Simulation summary

With r2SCAN meta-GGA, we obtain for Mg7ZnO8 (space group P4/mmm) a lattice parameter a of 4.213 angstrom and a lattice parameter c of 8.429 angstrom.

Calculations on a neutral chlorine vacancy defect (2-fold site) in tetragonal KMnCl3 (space group I4/mcm) (calculated in a cell of 30 atoms) with HSE06 hybrid DFT yield a theoretical widest gap in the density of states around EF of 4.574 eV and a theoretical ε(lowest unoccupied) − ε(highest occupied) of 0.000 eV.

With DFT (PBEsol), we obtain for the (100) surface plane of tetragonal FeRhPd (space group P4/nmm) (4.0 Å thick layer) a mean nearest-neighbour distance of 2.462 angstrom, a film thickness t from the outermost nuclear positions of 2.706 angstrom and a shortest interatomic contact of 2.266 angstrom.

Calculations on a neutral arsenic interstitial in orthorhombic Y5Ni2As (space group Fmmm) (32-atom cell, μi = μi(pure element)) with optPBE-vdW (remark: doubtful: it includes the strain energy of another functional's geometry) yield a defect formation energy of -1.35 eV.

Calculations on the (100) surface of Fe3Co (space group P4/nmm) (7.0 Å film) with EAM (force field) yield a specific surface energy of 1.84 J/m2.

With HSE06 hybrid DFT, we obtain for a neutral silver vacancy defect (site 1 of 2) in tetragonal RbAgBr3 (space group I4/m) (calculated in a cell of 30 atoms) an electronic DOS in a window of about ±0.4 eV centered on the Fermi energy of 0.219 states/eV per atom.

Calculations on the (110) surface plane of tetragonal Ti2NbZn3 (space group P4/mmm) (4.0 Å thick layer) with HSE06 hybrid DFT (remark: doubtful: it includes the strain energy of another functional's geometry) yield a specific surface energy of 1.89 J/m2.

Calculations on the (110) surface of Sc2ZrPd3 (space group P4/mmm) (6.8 Å film) with optB88-vdW yield a WF of 3.31 eV.

Calculations on the (001) surface plane of monoclinic Ba2Sr6Ca (space group C2/m) (11.9 Å thick layer) with PET-OMat-S (machine-learned potential) yield a specific surface energy of 0.34 J/m2.

Calculations on a neutral aluminum-on-tin antisite in tetragonal Ti2AlSn (space group P4/mmm) (calculated in a cell of 32 atoms) with r2SCAN meta-GGA yield an average outward movement of the atoms coordinating the defect site of -0.054 angstrom and a largest atomic shift in the host crystal of 0.066 angstrom.

With mTASK, we obtain for the (010) surface of CaAs2 (space group Pnma) (5.7 Å film) (remark: doubtful) a WF of 3.65 eV.

With DFT (PBEsol), we obtain for a neutral carbon vacancy defect in rhombohedral Hf2ZnC (space group R-3m) (28-atom cell, μi = μi(pure element)) a defect formation energy of 3.04 eV.